Task: estimate the r²SCAN result for the (11-20) surface of HfPo (P63/mmc) (3.7 Å film).
Answer: avg. NN distance rNN 3.042 angstrom, geometric slab thickness excluding atomic radii 3.035 angstrom and separation of the closest pair of atoms 3.042 angstrom

Task: estimate the r²SCAN result for a (010)-oriented surface of Ti2Ni2GeSi (Pmc2_1) (d_slab = 14.0 Å).
Answer: avg. NN distance rNN 2.398 angstrom, geometric slab thickness excluding atomic radii 12.74 angstrom and separation of the closest pair of atoms 2.253 angstrom

Q: What does r²SCAN give for a (100)-oriented surface of CoPS (Pmn2_1) (d_slab = 13.4 Å)?
A: The avg. NN distance rNN is 2.153 angstrom, the geometric slab thickness excluding atomic radii is 12.09 angstrom and the separation of the closest pair of atoms is 2.098 angstrom.

Q: What does PBEsol give for a (100)-oriented surface of neptunium arsenide NpAs2 (P4/nmm) (d_slab = 5.9 Å)?
A: The avg. NN distance rNN is 2.739 angstrom, the geometric slab thickness excluding atomic radii is 3.764 angstrom and the separation of the closest pair of atoms is 2.713 angstrom.

Task: estimate the r²SCAN result for a (100)-oriented surface of CrRu3 intermetallic (Imm2) (d_slab = 8.0 Å).
Answer: avg. NN distance rNN 2.417 angstrom

Task: estimate the r²SCAN result for the (110) surface of Ru2Pt2NiAl5 (P4/mmm) (8.6 Å film).
Answer: avg. NN distance rNN 2.507 angstrom, geometric slab thickness excluding atomic radii 6.560 angstrom and separation of the closest pair of atoms 2.411 angstrom

Q: What does PBEsol give for a (010) thin film of rhenium iron phosphide ReFeP (thickness ~8 Å, Co replacing the outermost Fe atoms)?
A: The avg. NN distance rNN is 2.232 angstrom, the distance between the outermost atomic planes is 5.760 angstrom and the substituent–host nearest-neighbor distance in the film is 2.189 angstrom.

Q: What does r²SCAN give for a (001)-oriented surface of calcium iridium silicide CaIr4Si2 (P4_2/mnm) (d_slab = 7.6 Å)?
A: The avg. NN distance rNN is 2.452 angstrom, the geometric slab thickness excluding atomic radii is 5.737 angstrom and the separation of the closest pair of atoms is 2.319 angstrom.

Task: estimate the r²SCAN result for the (0001) surface of Ni3Fe (P63/mmc) (6.0 Å film).
Answer: avg. NN distance rNN 2.447 angstrom, geometric slab thickness excluding atomic radii 3.979 angstrom and separation of the closest pair of atoms 2.444 angstrom

Q: What does r²SCAN give for a (010)-oriented surface of Ba4SrAu intermetallic (P2_1/m) (d_slab = 16.7 Å)?
A: The avg. NN distance rNN is 3.452 angstrom, the geometric slab thickness excluding atomic radii is 16.60 angstrom and the separation of the closest pair of atoms is 3.137 angstrom.

Q: What does r²SCAN give for the (11-20) surface of Al2C (P-3m1) (7.7 Å film)?
A: The avg. NN distance rNN is 2.008 angstrom, the geometric slab thickness excluding atomic radii is 6.120 angstrom and the separation of the closest pair of atoms is 1.958 angstrom.

Q: What does r²SCAN give for a (11-20)-oriented surface of scandium nitride Sc2N (P6_3mc) (d_slab = 4.8 Å)?
A: The avg. NN distance rNN is 2.069 angstrom, the geometric slab thickness excluding atomic radii is 3.263 angstrom and the separation of the closest pair of atoms is 2.013 angstrom.